Calculated properties

TASK run on V_O–N complex near the m-HfO2(001)/a-SiO2 interface, defect depth 5.9 Å from interface 1, host m-HfO2 (remark: one site in one model; a metastable level in HSE06; the same calculation in HSE06 missed its lab check) finished: transition level above valence band of monoclinic HfO2 (+1/0) = 1.32 eV, transition level above valence band of monoclinic HfO2 (0/-1) = 1.39 eV